Simulation summary

With LAK on r2SCAN geometries, we obtain for an O atom (bonded to 4 Zn at 1.91 to 2.03 Å) in In-Zn-O in the amorphous phase (In:Zn at. ratio 1:5) (non-defective cell, melt-quench realization 3) (remark: such values missed their lab check; a learned potential made the glass) a NQCC C_Q for ¹⁷O of -2.54 MHz.